Calculated properties

## X2-Lu2SiO5 (C2/c)
r2SCAN+rVV10 results
net magnetization: 0.0 Bohr magnetons per atom

## Sr2PaO4 (Pbam)
PBEsol+U results
low-frequency dielectric constant: 14

## TaMo2O6 (P42/mnm)
HSE06 with spin-orbit coupling where it matters, over all directions results
remark: without spin-orbit coupling
electron effective mass m*: 1.08 mₑ

## Na2LiAlF6 (P21/c)
r2SCAN+rVV10 results
net magnetization: 0.0 Bohr magnetons per atom

## BiAl31N32 (P-43m)
HSE06 results
computed band-gap energy: 1.6 eV

## In2GeTe (I-42d), (110) surface
RPBE results
remark: relaxed again to a volume 10% larger than its try's
RPBE adsorption energy of H: 0.33 eV

## Li3CaMnN3 (R-3), neutral N vacancy defect (VN)
r2SCAN results
vacancy-induced change in total magnetic moment: 1 Bohr magnetons

## Th2Ir4Ga3 (Cmce)
r2SCAN results
heat of formation: -0.9 eV per atom